DFT results

1. (101) surface of α-cristobalite SiO₂ with 4.9 Q³ silanols/nm², band of the O-H stretch of hydrogen-bonded OH bonded to Si (the 3rd highest in wavenumber of 3 such; one mode per cell) at the reacting site after the step O-SiMe3* + Sn(NMe2)4 → O-Sn(NMe2)3* + SiMe3(NMe2) (earlier: SiMe3(NMe2) binds at O-H and loses NMe2 as HNMe2), 1.6 nm² surface cell: r²SCAN+rVV10 (remark: such values missed their lab check in r2SCAN+rVV10; the product may have lower forms; rough for a hydrogen-bonded group) Morse-corrected vibrational frequency 2589 1/cm
2. amorphous InGaZnO₄ with 6.9 OH/nm², band of the O-H stretch of hydrogen-bonded OH bonded to Ga and In (one mode per cell) at the reacting site before the step O-SiH2(NHtBu)* + H2O → O-SiH2(OH)* + tBuNH2 (earlier: SiH2(NHtBu)2 binds at O-H and loses NHtBu as tBuNH2), 1.2 nm² surface cell: r²SCAN+rVV10 (remark: such values missed their lab check in r2SCAN+rVV10; one small patch, and a learned potential made the glass; rough for a hydrogen-bonded group) Morse-corrected vibrational frequency 2923 1/cm